Within MACE-MPA-0 (machine-learned potential), InScO3 [#161] (remark: without LO-TO splitting) is found to have an ω_max(Γ) of 606 cm⁻¹.